1. Ta$_2$HfNbCo$_6$Ga$_2$ (space group P3m1): DFT (r2SCAN) (remark: doubtful: it includes the strain energy of another functional's geometry) ΔE$_{mix}$ vs. P$\bar{6}$m2 TaNbCo$_3$Ga and P$\bar{6}$m2 TaHfCo$_3$Ga 2.734 meV atom⁻¹